First-principles data

LDA run on La₂YNi₂B₂N₃ (I4/mmm), (100)-oriented surface, 5.5 Å thick layer (remark: doubtful) finished: average DOS within approximately ±0.2 eV of the Fermi level = 0.469 states/eV per atom
HISS run on Hf₅Fe₄Cu (P4/mmm), (101)-oriented surface, 9.1 Å thick layer finished: average DOS within approximately ±0.2 eV of the Fermi level = 0.411 states/eV per atom
r²SCAN+SOC run on HfAuAg (P4/mmm), (110) surface, 9.9 Å film finished: average DOS within approximately ±0.2 eV of the Fermi level = 0.413 states/eV per atom
LDA run on NiCuIn₄ (P4/mmm), (101)-oriented surface, 7.1 Å thick layer finished: average DOS within approximately ±0.2 eV of the Fermi level = 0.504 states/eV per atom
r²SCAN run on ZrTi₅C₆ (C2/m), (010)-oriented surface, 13.9 Å thick layer finished: average DOS within approximately ±0.2 eV of the Fermi level = 0.291 states/eV per atom
r²SCAN+SOC run on Ti₂VSi₂Ge (Cmmm), (100)-oriented surface, 10.6 Å thick layer finished: average DOS within approximately ±0.2 eV of the Fermi level = 0.588 states/eV per atom
GGA-PBEsol run on Ba₂Pt₃Zn₆ (P6̄2m), (101̄0)-oriented surface, 6.8 Å thick layer finished: average DOS within approximately ±0.2 eV of the Fermi level = 0.417 states/eV per atom
GGA-PBEsol run on NiB₄ (R3̄m), (112̄0)-oriented surface, 5.8 Å thick layer finished: average DOS within approximately ±0.2 eV of the Fermi level = 0.146 states/eV per atom
GGA-PBEsol run on U2Pt2In (P42/mnm), (100) surface, 7.4 Å film (remark: doubtful) finished: average DOS within approximately ±0.2 eV of the Fermi level = 2.227 states/eV per atom, spin polarisation in the vicinity of the Fermi level = 36.48 %, maximum site-projected spin moment = 1.945 μB
GGA-PBEsol run on Ba₂IrO₆ (Fm3̄m), (111)-oriented surface, 14.0 Å thick layer finished: average DOS within approximately ±0.2 eV of the Fermi level = 0.630 states/eV per atom
GGA-PBEsol run on HfWTi₂O₈, (100) thin film, thickness ≈ 10 Å, indexed as {100} in the underlying tetragonal cell, S substituted for the outermost O finished: average DOS within approximately ±0.2 eV of the Fermi level = 0.349 states/eV per atom, spin polarisation in the vicinity of the Fermi level = 41.43 %, maximum site-projected spin moment = 0.683 μB
GGA-PBEsol run on NbCoGe (Pnma), (001) surface, 14.2 Å film finished: average DOS within approximately ±0.2 eV of the Fermi level = 0.855 states/eV per atom